First-principles data

harmonic transition-state theory on rev-vdW-DF2 gives the reaction BN(CH3)2* → N(CH3)2* + B* on Mo(110) (remark: this method missed its lab check on barriers) a log10(k_1/s⁻¹), forward step, T = 200 °C of -1.3, a log10(k_1/s⁻¹), forward step, T = 300 °C of 1.2, a log10(k_1/s⁻¹), forward step, T = 400 °C of 2.9 and a log10 of the reverse rate constant in s⁻¹ at 300 °C, per site at unit coverages of 5.1.